1. CN/γ-TiAl(110) (Al-terminated), 1.37 nm² cell: rev-vdW-DF2 surface work function at 0.7 adsorbates/nm² 4.21 eV, q_Bader per adsorbate (average, 0.7 nm⁻²) -2.08 e, surface work function at 2.9 adsorbates/nm² 4.11 eV, q_Bader per adsorbate (average, 2.9 nm⁻²) -2.41 e
2. an adlayer of CH on Si-terminated NiSi2(111), 1.15 nm² cell: rev-vdW-DF2 (remark: the surface itself rearranges) surface work function at 5.2 adsorbates/nm² 4.40 eV, q_Bader per adsorbate (average, 5.2 nm⁻²) -1.57 e, surface work function at 9.5 adsorbates/nm² 4.18 eV, q_Bader per adsorbate (average, 9.5 nm⁻²) -1.59 e, surface work function at 10.4 adsorbates/nm² 3.96 eV, q_Bader per adsorbate (average, 10.4 nm⁻²) -1.57 e
3. pseudomorphic Mo on bare TiC(100), 1 monolayer: r2SCAN+rVV10 work function Φ 4.08 eV, d_min between first-ML atoms and substrate C 1.96 Å, mean Bader charge per first-layer atom 0.13 e, size of the outermost atomic layer's Hirshfeld spin moment, per atom 0.00 μ_B, first moment of the top layer's d-projected DOS relative to E_F -0.03 eV
4. H/Cu(111) adlayer system with atomic H, 0.9 nm² cell: rev-vdW-DF2 surface work function at 8.9 adsorbates/nm² 5.06 eV, q_Bader per adsorbate (average, 8.9 nm⁻²) -0.26 e, surface work function at 11.1 adsorbates/nm² 5.08 eV, q_Bader per adsorbate (average, 11.1 nm⁻²) -0.26 e, surface work function at 13.3 adsorbates/nm² 5.10 eV, q_Bader per adsorbate (average, 13.3 nm⁻²) -0.26 e